With DFT-PBEsol, we obtain for the band of the bend of CH bonded to two C and Ru (mixed with the C-C stretch of CH bonded to two C and Ru; the highest in wavenumber of 4 such; 2 modes per cell) at the reacting site after the step N-H* + RuCp2 → N-Ru(C5H5)* + CpH on β-Si3N4(0001) with 6.0 NH2 and 6.0 NH per nm² (1.5 nm² cell) (remark: not checked against measurements; the product may have lower forms; rough, from few k-points) an in-plane IR intensity per cell (x + y) of 1.1 km/mol.